InN(0001)-(2×2)-In_ad, clean surface, neutral Sc atom on In's site, 1.30 nm² surface cell; r2SCAN+rVV10; Bader charge of the Sc atom (in an adatom's place): 1.43 e; Bader charge of the Sc atom (in the top atomic layer (a site that bears an adatom)): 1.82 e; Bader charge of the Sc atom (in the top atomic layer (a threefold site)): 1.87 e; third-layer Sc Bader charge: 1.90 e; q(Sc), Bader, 5th atomic layer: 1.91 e
zinc blende InSb, Sc-on-In substitution (Sc_In); r2SCAN+rVV10; Bader charge of the Sc atom in charge state 0: 1.59 e
ScF3(100) (5-fold-coordinated site), top Sc atom (originally bonded to 5 F) carrying 1 DME (DME = 1,2-dimethoxyethane), 1.62 nm² surface cell; r2SCAN+rVV10 (remark: includes a rearrangement of the surface); Bader charge on Sc: 2.27 e; total Bader charge of the ligands: 0.14 e; outward displacement of the Sc atom: 0.05 angstrom; minimum Sc-surface bond length: 1.96 angstrom; number of bonds anchoring the scandium atom to the surface that remain: 5
cubic AlP, Sc-on-Al substitution (Sc_Al); DFT (r2SCAN); Bader charge of the Sc atom in charge state 0: 1.72 e